* AgSn4 (P4/nbm): DFT-r2SCAN lattice parameter a 6.466 Å, lattice constant c 6.187 Å, ρ 7.482 g/cc, ⟨dNN⟩ 2.929 Å, minimum interatomic distance 2.929 Å
* Cr15Co (Pm-3m): DFT-r2SCAN (remark: doubtful) lattice parameter a 5.896 Å
* BaPdAlSi2 (I-4m2), Rb substituting for Ba, 1 in 5: DFT-r2SCAN lattice parameter a 4.318 Å, lattice constant c 10.80 Å, ⟨dNN⟩ (dopant site, 16-fold coordination) 3.390 Å, per-atom volume change ΔV/V0 0.095 %
* BeAg2GeS4 (I-4): DFT-r2SCAN lattice parameter a 5.669 Å, lattice constant c 9.837 Å